First-principles data

* InGaZnO4 (amorphous, quench rate = 270 K/ps), O atom (bonded to 2 In and 1 Ga at 1.82 to 2.12 Å), defect-free, melt-quenched sample 6: r²SCAN (remark: such values missed their lab check; a learned potential made the glass) NQCC C_Q for ¹⁷O 5.46 MHz, electric-field-gradient (EFG) asymmetry η 0.29